DFT results

r²SCAN run on Sr5Ga2Al3Sn in No. 187 finished: incompressibility = 40 GPa
r²SCAN run on Nb2Ir2Au in P4/mbm finished: incompressibility = 229 GPa
r²SCAN run on BaNiN in No. 62 finished: incompressibility = 62 GPa
r²SCAN run on Y2RhSi3 in Fmmm finished: incompressibility = 113 GPa
r²SCAN+rVV10 run on Cs2Li2TiTe4 in C222 finished: incompressibility = 16 GPa
r²SCAN run on Na(C2H5O2N)(NO3) in No. 9 finished: incompressibility = 23 GPa
r²SCAN run on CaNi4GeP2 in P4/mmm finished: incompressibility = 139 GPa
r²SCAN+U run on alluaudite-type NaCo3(HPO4)2(PO4) finished: incompressibility = 113 GPa
r²SCAN run on AgInF4 in P21/c finished: incompressibility = 51 GPa
r²SCAN+rVV10 run on C12H12CoO6 in No. 14 finished: incompressibility = 31 GPa
r²SCAN run on Y2Ru2Sn in No. 15 finished: incompressibility = 107 GPa
r²SCAN run on ScPt2Si3 in No. 12 finished: incompressibility = 165 GPa